First-principles data

When an In vacancy (V$_\text{In}$) in IGZO in P2/m (with an ordered cation distribution, In sublattice site surrounded by 6 O at 2.19 Å on average, net spin moment 2 μB when the charge is -1 and 1 μB when it is -2) is calculated with HSE06 (remark: one charge is never the lowest (negative U); such energies were too low in their lab check), the vertical transition energy for radiative electron capture, initial charge state -1 is 0.55 eV and the E$_{abs}$ for hole photoemission to the valence band from q = -1 (vertical) is 2.47 eV. We ran r2SCAN on Ru on Hf's site in monoclinic HfO2 in P21/c (net spin 0 μB at charge -2 and 1 μB at charge -3) (remark: a lower electronic state was found; one charge is never the lowest (negative U); the host also self-traps holes; such energies were too low in their lab check) and found that its vertical photoluminescence energy for hole capture at charge -3 is 1.78 eV.